Computed values

| formula | system | functional | remark | stable charge with the Fermi level at the VBM of amorphous InGaZnO4 [e] | stable charge with the Fermi level at the CBM of amorphous InGaZnO4 [e] |
|---|---|---|---|---|---|
| Ga substituting for Si near the a-SiO2/a-InGaZnO4 interface | 0.1 Å into the amorphous SiO2 from interface 1, at a site bonded to 4 O | HSE06 hybrid DFT | one site in one model; shallow levels aren't counted | 1 | -1 |